When monoclinic (P21/c) HfO2 with Sc on 6.25% of the cation sites and W on 3.12% of the cation sites (stress-free, one quasi-random Hf29Sc2WO64 cell) is calculated with r2SCAN+rVV10, the mean Bader net atomic charge on scandium is 2.12 e, the mean Bader net atomic charge on hafnium is 2.72 e, the mean Bader net atomic charge on tungsten is 3.14 e and the mean Bader net atomic charge on oxygen is -1.35 e. We ran BEEF-vdW on rescaled rev-vdW-DF2 geometries on Cu_Ta defect at a depth of 0.9 Å in N-terminated ε-TaN(10-11) (remark: the same calculation in rev-vdW-DF2 missed its lab check on pure metals) and found that its E_f(Cu_Ta) with respect to solid Cu and Ta is 2.12 eV and its energy of the impurity at this site relative to the same kind of site 3.3 Å deep (negative means more stable here) is -1.49 eV. When beryllium- and tungsten-doped TiO2 anatase (1 Be and 1 W in place of titanium in 8 formula units) (most stable ordering identified (P1), optimized at zero stress, undistorted anatase axes labeled so that a ≤ b, single-domain state at 0 K and fixed strain) is calculated with LDA (remark: the same calculation in r2SCAN+rVV10 missed its lab check; the cell is polar, so this may be a frozen ferroelectric's response), the orientationally averaged static dielectric constant is 34.3, the static κ along the a axis is 39.7, the static dielectric tensor component ε_bb is 39.9 and the static permittivity ε_c is 23.3. We ran B2GP-PLYP-D3(BJ)//ωB97X-D3(BJ) on the gas-phase dissociative ionization e⁻ + GeCl3(NEtMe) → GeCl2(NEtMe)⁺ + Cl + 2 e⁻ (remark: not checked against measurements) and found that its thermodynamic threshold (T = 0 K) is 10.97 eV. We ran r2SCAN + spin-orbit coupling on I3 La4 Si4 (space group C2/m, #12) (relaxed using the r2SCAN functional, b the shortest axis and a the longest) (remark: without dispersion, so weakly bound layers or chains may lie too far apart) and found that its constant-mean-free-path ρλ (harmonic mean over the three principal axes) is 78.1 ×10⁻¹⁶ Ω m². We ran r2SCAN+rVV10 on polar orthorhombic ZrO2 with Ti substituting for 12.5% of the cations (single-domain (001) epitaxial film at 0% in-plane biaxial strain, single Zr28Ti4O64 SQS, 1 ∥ long axis, 3 ∥ polarization defined relative to the fluorite phase) (remark: not checked against measurements) and found that its stiffness coefficient C11 is 248 GPa, its stiffness coefficient C22 is 351 GPa, its stiffness coefficient C33 is 348 GPa, its stiffness coefficient C23 is 95 GPa, its stiffness coefficient C13 is 44 GPa and its stiffness coefficient C12 is 76 GPa. When an F atom (in C4F6, which has no bond to the surface; bonded to C; F-C 1.30 Å; one of 2 alike) of reacted octafluorocyclobutane (split into C4F6 (with no bond to the surface) and 2 × F (on Si)) on bare Si(100) p(2×2) surface with tilted dimers (0.85 nm⁻² coverage) is calculated with r2SCAN+rVV10 (remark: other products may be lower), the Δz above the uppermost heavy atom of the adsorbate-free surface is 4.6 angstrom. We ran a mean-field microkinetic model on r2SCAN+rVV10//rev-vdW-DF2 (worse than guessing on published processes) on thermal ALD of NiSi2 on Si-terminated NiSi2(111) from Ni(iPr-dad)2, then Si2Cl6, then H2 (doses: 10 Pa for 2 s then 100 Pa for 10 s then 100 Pa for 10 s, with 5 s purges, iPr-dad: 1,4-diisopropyl-1,4-diazabutadiene) (remark: this model missed its lab check; growth from the precursor alone may be false; the model has no sink for the precursor's carbon, so any that stays limits growth; no growth of NiSi2, with solid Si3N4 favoured; that may be false, as this functional puts deposition too far uphill) and found that its net growth per cycle of nickel at a deposition temperature of 200 °C is 0.00 atoms/nm² and its net growth per cycle of silicon at a deposition temperature of 200 °C is 0.00 atoms/nm². We ran r2SCAN-D4/SMD//B3LYP-D4 on the aqueous cleavage of the Si-O bond of Si(OH)2-O in the ring Si(OH)2O(SiH2O)4 (a cluster model of SiO2) by HF2⁻ (plus 3 explicit H2O, etchant conc. 1 M, proceeding associatively) (remark: this method missed its lab check) and found that its Gibbs free energy of association of the separated reactants into the reactant complex at 25 °C is -5.8 kJ/mol, its free energy of the Si–F bond-forming transition state TS1 relative to the isolated reactants at 25 °C is 25.4 kJ/mol, its G(first intermediate, adduct) − G(separated reactants) at 25 °C is 12.3 kJ/mol, its G(TS2, 2 H transfers) − G(separated reactants) at 25 °C is 35.5 kJ/mol, its free energy of intermediate 2 (an adduct) with respect to the isolated reactants at 25 °C is 24.8 kJ/mol and its G_rel of the 3rd TS (Si-O bond-breaking step, T = 25 °C, zero at isolated reactants) is 32.0 kJ/mol. When a single Mo adatom on Cu(100) with Ni in a quarter of its top layer is calculated with r2SCAN+rVV10 (remark: this method missed its lab check on metal adatoms; functionals disagree on its spin; the added element's arrangement is assumed), the atomic adsorption energy with respect to the isolated atom (negative means binding) is -3.014 eV. When an added C atom (bonded to 1 C at 1.36 Å and 2 Si at 1.78 Å; 6.1 Å into the 4H-SiC from the interface at the C face (000-1) of 4H-SiC) at interstitial C (charge 0; spin moment 2 μB; 6.1 Å into the 4H-SiC from the interface at the C face (000-1) of 4H-SiC) in a stack of SiO2 on polar 4H-SiC surfaces is calculated with PBEsol ΔSCF on HSE06 geometries (remark: atoms' shifts narrowly missed their lab check; one small model of the interface), the C 1s initial-state shift with respect to the average binding energy in the interior of the 4H-SiC without the defect is -0.34 eV and the final-state contribution to the C 1s core-level shift relative to the mean line inside defect-free 4H-SiC is -0.08 eV. When CH3CHCH2 adsorbed on Al-terminated RuAl(100) is calculated with optB88-vdW//rev-vdW-DF2 (remark: the same calculation in rev-vdW-DF2 missed its lab check on binding energies), the Gibbs adsorption energy within the harmonic approximation at 200 °C and 10 Pa is 0.30 eV, the Gibbs adsorption energy within the harmonic approximation at 300 °C and 10 Pa is 0.56 eV and the Gibbs adsorption energy within the harmonic approximation at 400 °C and 10 Pa is 0.82 eV. When an N vacancy near the interface of pseudomorphic Al0.25Ga0.75N on GaN(0001) (6.2 Å into the GaN from interface 2, the N face, (000-1), of GaN against Al0.25Ga0.75N, at a site bonded to 4 Ga) is calculated with HSE06 (remark: one site in one model; a metastable level; this method missed its lab check), the position of the vertical +3 → +2 level above the top of the valence band of GaN is 1.47 eV, the E_rel (q: +3 → +2, after the vertical transition) is 0.95 eV, the position of the vertical +2 → +3 level above the top of the valence band of GaN is -0.33 eV, the E_rel (q: +2 → +3, after the vertical transition) is 0.85 eV and the mass-weighted structural difference between the equilibrium geometries in charge states +3 and +2 is 4.0 amu^½ Å. When the dissociation of RuH4 into RuH3 and H in the gas phase is calculated with B2GP-PLYP-D3(BJ)//ωB97X-D3(BJ) (remark: not checked against measurements), the 0 K bond dissociation energy is 2.94 eV. When the gas-phase reaction IrH(PF3)4 → IrH(PF3)3 + PF3 is calculated with PBE0-D3(BJ) (remark: not checked against measurements), the 298 K enthalpy of reaction is 176.8 kJ/mol and the ΔS at 298 K and 1 bar is 202 J/(mol K). When the gas-phase dissociative ionization e⁻ + AlMe(OSiMe3) → AlMe + OSiMe3⁺ (rearranged) + 2 e⁻ is calculated with PBE0-D3(BJ)//ωB97X-D3(BJ) (remark: not checked against measurements), the thermodynamic threshold (T = 0 K) is 10.23 eV.